MgCd3Te4 [Amm2, no. 38], tellurium on the cadmium site (Te_Cd), site 2a at 0 0 0.5; r2SCAN+rVV10 with HSE06 band edges; number of unpaired electrons in the +2 charge state: 0.00; number of unpaired electrons in the +1 charge state: 1; number of unpaired electrons in the 0 charge state: 0.00; number of unpaired electrons in the -1 charge state: 1; number of unpaired electrons in the -2 charge state: 0.00
TiSi2O6 [C2/c, no. 15], silicon self-interstitial (Si_i); r2SCAN with HSE06 band edges; number of unpaired electrons in the +4 charge state: 0.00; number of unpaired electrons in the +2 charge state: 0.00; number of unpaired electrons in the +1 charge state: 1
Ge2ON2 [Cmc21, no. 36], germanium vacancy (V_Ge); r2SCAN with HSE06 band edges (remark: further charges may be stable); number of unpaired electrons in the +2 charge state: 0.00; number of unpaired electrons in the +1 charge state: 1; number of unpaired electrons in the 0 charge state: 0.00; number of unpaired electrons in the -2 charge state: 0.00; number of unpaired electrons in the -4 charge state: 0.00
Al4C2SeS [I-4, no. 82], boron incorporated on the carbon sublattice (B_C), site 2c at 0 0.5 0.25; r2SCAN with HSE06 band edges; number of unpaired electrons in the +2 charge state: 3; number of unpaired electrons in the +1 charge state: 2; number of unpaired electrons in the 0 charge state: 1; number of unpaired electrons in the -1 charge state: 0.00
perovskite calcium titanate [Pnma, no. 62], lithium incorporated on the calcium sublattice (Li_Ca); r2SCAN with HSE06 band edges (remark: further charges may be stable; By its imaginary polar vibration the perfect crystal would distort at 0 K, and these numbers are for the undistorted form); number of unpaired electrons in the +2 charge state: 1; number of unpaired electrons in the -1 charge state: 0.00
YBS3O12 [C2/c, no. 15], fluorine incorporated on the oxygen sublattice (F_O), site 8f at 0.02 0.11 0.12; r2SCAN with HSE06 band edges; number of unpaired electrons in the +1 charge state: 0.00; number of unpaired electrons in the 0 charge state: 1; number of unpaired electrons in the -1 charge state: 0.00
SnS2 [Fd-3m], S on Sn's site; r2SCAN with HSE06 band edges (remark: further charges may be stable); number of unpaired electrons in the +1 charge state: 1; number of unpaired electrons in the 0 charge state: 0.00
Cu3Ga3Te4Se2 [C2, no. 5], copper on the gallium site (Cu_Ga), site 4c at 0.21 0.99 0.47; r2SCAN+rVV10 with HSE06 band edges; number of unpaired electrons in the -1 charge state: 1; number of unpaired electrons in the -2 charge state: 0.00